Within r²SCAN+rVV10, a free-standing (111) slab of polar orthorhombic (Pca21) ZrO₂ with 5 cation layers (c as the polar axis, uptake of 5 H₂O per surface in a 46 Å² cell) (remark: not checked against measurements) is found to have a mean Bader charge of H2O bound to 1 cation (at the polarization's positive face) of -0.02 e.